Simulation summary

* 2×1-reconstructed Si0.5Ge0.5(100) with one H on each dimer atom, modified by H-to-Cl replacement at 6.5 per nm², recoil ejection of SiCl from the surface, COM kick to SiCl along the outward normal, E_recoil = 7.543 eV, 3 Si-Ge bonds to slab, group's Si at depth 2.03 Å from topmost atom, A_cell = 1.22 nm², T = 0 K, one run: r2SCAN molecular dynamics gain in potential energy (at 12.48 fs) 1.09 eV, gain in potential energy (at 24.47 fs) 2.80 eV, gain in potential energy (at 38.27 fs) 4.13 eV, gain in potential energy (at 59.07 fs) 4.82 eV, gain in potential energy (at 79.01 fs) 4.80 eV, gain in potential energy (at 101.24 fs) 5.09 eV
* OH-bearing amorphous InGaZnO4 in reconstructed form, with OH exchanged for Cl at 5.2 per nm², recoil ejection of GaCl from the surface, kick along the outward normal to the group GaCl as a whole with ligands that it shared with its neighbours, which has 3 Ga-O and 1 Cl-In bonds to the surface and whose Ga lies 3.27 Å below the highest atom, 1.16 nm² cell at 0 K, one trajectory after a recoil of 15.49 eV: r2SCAN molecular dynamics (remark: a learned potential made the glass) gain in potential energy (at 10.3 fs) 1.58 eV, gain in potential energy (at 20.8 fs) 4.11 eV, gain in potential energy (at 32.8 fs) 6.61 eV, gain in potential energy (at 46.3 fs) 7.80 eV, gain in potential energy (at 61.3 fs) 8.48 eV, gain in potential energy (at 79.3 fs) 9.10 eV
* clean Mo(110) + 1.2 N/nm², recoil ejection of Mo from the surface, kick along the outward normal to Mo, 10 Mo-Mo and 1 Mo-N bonds to the surface, 1.10 Å below the highest atom, 0.84 nm² cell at 0 K, one trajectory at 9.643 eV recoil: r2SCAN molecular dynamics gain in potential energy (at 13.41 fs) 0.94 eV, gain in potential energy (at 24.42 fs) 1.83 eV, gain in potential energy (at 38.48 fs) 2.83 eV, gain in potential energy (at 51.09 fs) 3.70 eV, gain in potential energy (at 67.62 fs) 4.85 eV, gain in potential energy (at 87.27 fs) 6.01 eV
* p(2×2)-reconstructed Ge(100) slab (initially adsorbate-free, tilted dimers) with O added at a surface density of 3.1 nm⁻², recoil ejection of Ge from the surface, kick along the outward normal to the Ge atom, which has 1 Ge-Ge and 3 Ge-O bonds to the surface and is outermost, 1.28 nm² cell at 0 K, one trajectory after a recoil of 4.322 eV: r2SCAN molecular dynamics (remark: may be off, as the trajectory didn't conserve energy well) gain in potential energy (at 16.39 fs) 0.89 eV, gain in potential energy (at 34.39 fs) 1.65 eV, gain in potential energy (at 58.39 fs) 2.27 eV, gain in potential energy (at 88.39 fs) 2.72 eV, gain in potential energy (at 124.39 fs) 3.13 eV, gain in potential energy (at 169.39 fs) 3.44 eV
* GaN(0001) with θ(Cl) = 3/4 ML, 1 ML being one per top Ga, one impact of a neutral 35 eV Ar atom, normal incidence (polar angle 0°), impact parameter 0.1 Å to the highest atom (Cl), 0.13 Å to Cl 2.1 Å above the top and 0.40 Å to Ga at the top, slab temperature 0 K, depths below the host's topmost atom, negative above: r2SCAN molecular dynamics (remark: one trajectory, not a mean) gain in potential energy (at 537.4 fs) 11.05 eV
* reconstructed (001) facet of bare monoclinic HfO2, one impact of a neutral 25 eV Ar atom, 0° incidence, line of flight 1.65 Å from O located 0.1 Å under the top and 1.17 Å from O located 1.7 Å under the top, surface temperature 0 K, depths relative to the host's highest atom, below positive: r2SCAN molecular dynamics (remark: the total energy wasn't well conserved; one trajectory, not a mean) gain in potential energy (at 1.2 fs) -0.02 eV, gain in potential energy (at 7.1 fs) 0.06 eV, gain in potential energy (at 13 fs) 0.66 eV, gain in potential energy (at 19 fs) 2.41 eV, gain in potential energy (at 25.2 fs) 3.89 eV, gain in potential energy (at 31.8 fs) 6.56 eV
* adsorbate-free W(100), one impact of a neutral 25 eV He atom, θ = 0° from the surface normal, impact parameter b = 0.93 Å (W, top layer) and 1.44 Å (W, depth 1.5 Å), T_slab = 0 K, depth = 0 at the topmost host atom, negative above: r2SCAN molecular dynamics (remark: one trajectory, not a mean) gain in potential energy (at 0.4 fs) 0.03 eV, gain in potential energy (at 2.2 fs) 0.10 eV, gain in potential energy (at 4.1 fs) 0.28 eV, gain in potential energy (at 6 fs) 1.08 eV, gain in potential energy (at 8 fs) 7.63 eV, gain in potential energy (at 10.4 fs) 6.23 eV
* monolayer of MoS2, then modified (S replaced by 2 O: 11.5 per nm²), recoil ejection of MoO4 from the surface, collective kick of the MoO4 unit (shared ligands in) along the surface normal, outward, 2 Mo–O and 3 O–Mo bonds to the surface, Mo at −1.85 Å relative to the highest atom, 1.40 nm² cell, 0 K, one 24.06 eV trajectory: r2SCAN molecular dynamics gain in potential energy (at 85.38 fs) 9.77 eV, gain in potential energy (at 101.88 fs) 10.48 eV, gain in potential energy (at 118.45 fs) 11.54 eV, gain in potential energy (at 141.22 fs) 12.12 eV, gain in potential energy (at 164.05 fs) 12.53 eV, gain in potential energy (at 173.51 fs) 12.48 eV
* AlN(0001) with OH on three in four of the top Al atoms and H2O on the rest, recoil ejection of H from the surface, 6.205 eV H recoil perpendicular to and away from the surface, outermost site, 1 H–O surface bond, cell area 1.00 nm², 0 K, one run: r2SCAN molecular dynamics gain in potential energy (at 1.64 fs) 1.79 eV, gain in potential energy (at 3.81 fs) 4.11 eV, gain in potential energy (at 8.42 fs) 5.23 eV, gain in potential energy (at 15.3 fs) 5.38 eV, gain in potential energy (at 21.46 fs) 5.43 eV, gain in potential energy (at 28.45 fs) 5.43 eV
* clean Cu(111) + 6.1 I/nm², recoil ejection of CuI from the surface, outward-normal kick to the whole CuI group incl. shared ligands, 9 Cu-Cu and 2 I-Cu bonds to the surface, Cu 2.22 Å below the highest atom, 0.66 nm² cell, 0 K, single trajectory at 5.973 eV recoil: r2SCAN molecular dynamics gain in potential energy (at 187.26 fs) 3.62 eV, gain in potential energy (at 229.11 fs) 3.82 eV, gain in potential energy (at 264.98 fs) 3.94 eV, gain in potential energy (at 312.81 fs) 4.03 eV, gain in potential energy (at 366.62 fs) 4.30 eV, gain in potential energy (at 438.37 fs) 4.72 eV
* Si(100)-2×1 fully covered by Br-Si-Si-Br dimers, one impact of a neutral 25 eV F atom, normal incidence aimed 0.93 Å from Br and 0.70 Å from Si, the first 2.1 Å above the top and the second at the top, slab at 0 K, host's highest atom as depth zero with negative values above it: r2SCAN molecular dynamics (remark: one trajectory, not a mean) gain in potential energy (at 561.2 fs) 9.45 eV
* clean amorphous Al2O3 surface, one impact of a neutral 50 eV Ar atom, θ = 0° from the surface normal, impact parameter b = 0.79 Å (O, depth 0.6 Å) and 0.88 Å (Al, depth 1.2 Å), T_slab = 0 K, depth = 0 at the topmost host atom, negative above: r2SCAN molecular dynamics (remark: one trajectory, not a mean; a learned potential made the glass) gain in potential energy (at 198.9 fs) 17.48 eV
* rearranged form of amorphous Si3N4 with NH2 and NH, one impact of a neutral 50 eV Ar atom, incident at 55° from the normal, on a line that passes 1.34 Å from H 2.4 Å below the top and 1.36 Å from N 3.0 Å below the top, slab at 0 K, depths below the host's highest atom, negative above it: r2SCAN molecular dynamics (remark: one trajectory, not a mean; a learned potential made the glass) gain in potential energy (at 151 fs) 18.14 eV, gain in potential energy (at 191.5 fs) 16.12 eV, gain in potential energy (at 273.4 fs) 13.10 eV
* clean Al(111) + 3.6 O/nm², recoil ejection of O from the surface, outward normal impulse on an outermost oxygen atom bound to the surface via 3 aluminum neighbors, recoil energy 9.299 eV, one trajectory in a 0.83 nm² simulation cell at 0 K: r2SCAN molecular dynamics gain in potential energy (at 5.19 fs) 1.18 eV, gain in potential energy (at 11.05 fs) 3.60 eV, gain in potential energy (at 17.09 fs) 5.47 eV, gain in potential energy (at 26.59 fs) 6.70 eV, gain in potential energy (at 38.77 fs) 7.51 eV, gain in potential energy (at 51.27 fs) 8.02 eV
* TiN (100) (bare starting surface, added chlorine coverage 1.4 nm⁻²), recoil ejection of TiCl from the surface, COM kick to TiCl along the outward normal, E_recoil = 8.739 eV, 5 Ti-N bonds to slab, group's Ti at depth 2.35 Å from topmost atom, A_cell = 0.71 nm², T = 0 K, one run: r2SCAN molecular dynamics gain in potential energy (at 13.2 fs) 0.93 eV, gain in potential energy (at 24.17 fs) 2.28 eV, gain in potential energy (at 38.94 fs) 4.28 eV, gain in potential energy (at 58.43 fs) 5.63 eV, gain in potential energy (at 80.88 fs) 6.73 eV, gain in potential energy (at 111.76 fs) 7.36 eV
* bare tetragonal SrTiO3(001), TiO2-ended, recoil ejection of Sr from the surface, Sr atom 1.85 Å below the topmost atom, with 12 Sr-O bonds to the surface, 21.69 eV recoil along the outward surface normal, 1.21 nm² cell, 0 K, single trajectory: r2SCAN molecular dynamics gain in potential energy (at 7.85 fs) 0.93 eV, gain in potential energy (at 16.09 fs) 3.57 eV, gain in potential energy (at 23.66 fs) 4.85 eV, gain in potential energy (at 33.55 fs) 4.90 eV, gain in potential energy (at 41.9 fs) 5.77 eV, gain in potential energy (at 51.72 fs) 6.06 eV